Calculated properties

Ag4BC (space group P4/mmm) | HSE06 | wavenumber of the lowest-lying optical phonon at the Brillouin zone centre (negative if imaginary) -36.27 1/cm
indium aluminum nitride In2AlN3 (space group P3m1), at 15 gigapascals | HLE17 | computed direct gap E_g,dir 0.990 eV